Calculated properties

## V$_{2}$CoNiO$_{7}$ in Cc, no. 9
r2SCAN+U results
density ρ: 3.74 g cm⁻³
energy above the lowest-energy combination of other phases: 25 meV atom⁻¹

## CaC$_{2}$As$_{2}$ in P$\bar{1}$, no. 2
DFT-r2SCAN results
cell volume per atom: 19 Å^3/atom

## V$_{2}$Sc$_{2}$O$_{7}$ in Fd$\bar{3}$m, no. 227
DFT-r2SCAN results
cell volume per atom: 10 Å^3/atom

## AuPd$_{2}$V in I4/mmm, no. 139
DFT (LDA) results
cell volume per atom: 14 Å^3/atom

## BiAgKRb in Ama2, no. 40
DFT-HSE06 results
calculated smallest direct band-gap energy E$_{g}$,dir: 1.51 eV
calculated E$_{g}$^SOC: 1.02 eV

## HgCeRbO$_{3}$ in Pmmn, no. 59
DFT-r2SCAN results
net magnetization: 0.0 Bohr magnetons per atom

## ZrMn$_{3}$S$_{5}$ in Cm, no. 8
r2SCAN+rVV10 results
net magnetization: 0.0 Bohr magnetons per atom

## Zr$_{3}$O$_{7}$ in P$\bar{1}$, no. 2
r2SCAN+rVV10 results
ΔH$_{f}$: -3.4 eV per atom